{"compound": "tetragonal SrZn3Al4", "space_group": "No. 123", "method": "PET-MAD-S 1.6 (machine-learned potential)", "lowest optical-branch frequency at the BZ center (negative for an imaginary mode) [cm^-1]": 88.48}